First-principles data

C26H10F4S4 (space group P21/c) (P = 1.5 GPa) was studied in GAM (remark: doubtful: the k-points may have missed a band edge, or a crossing of bands), where its hole mass (harmonic mean over directions) equals 4.581 m_e. Rb2Cd2SbBi (space group P4mm) was studied in MVS (remark: doubtful), where its hole mass (harmonic mean over directions) equals 0.422 m_e. Within HSE12, C12H10Cl2HgN2O4 (space group P-1) (P = 0.5 GPa) (remark: doubtful) is found to have a hole mass (harmonic mean over directions) of 1.726 m_e. Within r²SCAN+D4+SOC, Rb2SrCdP2 (rubidium strontium cadmium phosphide) (space group P-4m2) is found to have a hole mass (harmonic mean over directions) of 1.157 m_e. Within vdW-DF-cx, 2H-YCuO2 (biaxially strained by -4.5% in the (0001) plane) (remark: doubtful) is found to have a hole mass (harmonic mean over directions) of 1.538 m_e. Within r²SCAN+rVV10, Ta2In2O2BrCl7 (space group P1) is found to have a hole mass (harmonic mean over directions) of 0.629 m_e. BaCaMnO4 (space group I4mm) was studied in vdW-DF (remark: doubtful), where its hole mass (harmonic mean over directions) equals 1.792 m_e. BaTiSn2O6 (barium titanium tin oxide) (space group P4mm) was studied in DFT-HSE06 (remark: doubtful), where its hole mass (harmonic mean over directions) equals 0.802 m_e.